Within r²SCAN+rVV10, a C atom (in CH3; bonded to 3 H, and to Al of the surface) of reacted AlHMe2 (split into CH3Al (on O), H (on Al) and CH3 (on Al)) on bare α-Al2O3(0001) (coverage 0.73 per nm²) (remark: other products may be lower) is found to have a length of the shortest carbon–hydrogen bond of 1.09 Å, a longest C–H bond length of 1.10 Å, a bond length between adsorbate C and surface Al of 1.95 Å and a height h above the top non-H atom of the adsorbate-free slab of 2.5 Å.
A C atom (in C2H5; bonded to 3 H and C) of reacted RuCpEt(CO)2 (split into C7H5O2Ru (on Ru) and C2H5 (on Ru)) on Ru(0001)-(2×2) with 0.25 ML of O in hcp sites (coverage 0.99 per nm²) was studied in r²SCAN+rVV10 (remark: other products may be lower), where its length of the shortest carbon–hydrogen bond equals 1.09 Å, its longest C–H bond length equals 1.10 Å, its r(C-C) equals 1.52 Å and its height h above the top non-H atom of the adsorbate-free slab equals 1.9 Å.
A C atom (bonded to 3 H and N; one of 6 alike) of gaseous (tert-butyl)tris(dimethylamido)tin (Sn(tBu)(NMe2)3) (isolated molecule) was studied in r²SCAN+rVV10, where its length of the shortest carbon–hydrogen bond equals 1.09 Å, its longest C–H bond length equals 1.10 Å and its bonded C–N distance equals 1.45 Å.
Within r²SCAN+rVV10, a C atom (in C2H4; bonded to 2 H and C, and to N of the surface) of reacted C2H4 (inserted into a surface Si-N bond) on Si3N4 (amorphous, 4.3 NH2 + 4.3 NH per nm²) (coverage 0.86 per nm²) (remark: one small patch, and a learned potential made the glass; the surface is metastable, as it has a lower form; other products may be lower) is found to have a length of the shortest carbon–hydrogen bond of 1.08 Å, a longest C–H bond length of 1.09 Å, a r(C-C) of 1.52 Å, a bond length between adsorbate C and surface N of 1.49 Å and a height h above the top non-H atom of the adsorbate-free slab of -1.1 Å.
Within r²SCAN+rVV10, a C atom (in CH3O; bonded to 3 H and O, and to La of the surface) of reacted MeOH (split into CH3O (on La) and H (on La and O)) on La2O3(0001) (hexagonal phase, clean surface) (coverage 0.83 per nm²) (remark: other products may be lower) is found to have a length of the shortest carbon–hydrogen bond of 1.10 Å, a longest C–H bond length of 1.11 Å, a bonded C–O distance of 1.39 Å, a bond length between adsorbate C and surface La of 3.01 Å and a height h above the top non-H atom of the adsorbate-free slab of 2.1 Å.
A C atom (bonded to 2 H and C, and to 3 W of the surface) of intact adsorbed (2,4-dimethylpentadienyl)(ethylcyclopentadienyl)ruthenium on adsorbate-free W (110) facet (coverage 0.88 per nm²) was studied in r²SCAN+rVV10 (remark: partly dissociated, with a bond stretched by over 18%), where its length of the shortest carbon–hydrogen bond equals 1.13 Å, its longest C–H bond length equals 1.16 Å, its r(C-C) equals 1.49 Å, its shortest adsorbate–surface C–W distance equals 2.30 Å, its longest C–W(surf) bond length equals 2.51 Å and its height h above the top non-H atom of the adsorbate-free slab equals 1.8 Å.
Within r²SCAN+rVV10, a C atom (bonded to 3 H and N; one of 2 alike) of intact adsorbed SiMe3(NMe2) on bare TiN(100) (coverage 0.86 per nm²) is found to have a length of the shortest carbon–hydrogen bond of 1.09 Å, a longest C–H bond length of 1.10 Å, a bonded C–N distance of 1.48 Å and a height h above the top non-H atom of the adsorbate-free slab of 2.8 Å.
Within r²SCAN+rVV10, a C atom (in CH3; bonded to 3 H, and to 3 Mo of the surface) of the adsorbed product of the step SiMe3* → SiMe2* + Me* (earlier: SiMe3(NMe2) dissociates at its bond to NMe2) on adsorbate-free Mo (110) facet (coverage 0.89 per nm²) (remark: the product may have lower forms) is found to have a length of the shortest carbon–hydrogen bond of 1.11 Å, a longest C–H bond length of 1.12 Å, a shortest adsorbate–surface C–Mo distance of 2.25 Å, a longest C–Mo(surf) bond length of 2.46 Å and a height h above the top non-H atom of the adsorbate-free slab of 1.8 Å.